DFT results

According to r2SCAN+U, RbCrF6 in R-3 has a number of electrons in occupied 4p states per Rb atom of 6.0, a normalized first moment of the occupied Rb 4p projected density of states about the VBM of -7.21 eV, a number of electrons in occupied 3d states per Cr atom of 3.6, a normalized first moment of the occupied Cr 3d projected density of states about the VBM of -4.45 eV, a number of electrons in occupied 2p states per F atom of 5.5 and a normalized first moment of the occupied F 2p projected density of states about the VBM of -2.84 eV.